First-principles data

AlTi3B [Pm-3m], -3.6% strain along the [110] axis, no transverse cell relaxation by WC → electronic density of states near the Fermi level (within about 0.2 eV) 0.596 states/eV per atom
Ru3Ta [Pm-3m], uniaxial strain ε = +0.5% along [110] by LAK → electronic density of states near the Fermi level (within about 0.2 eV) 1.104 states/eV per atom, mean Fermi speed 4.824 10⁵ m/s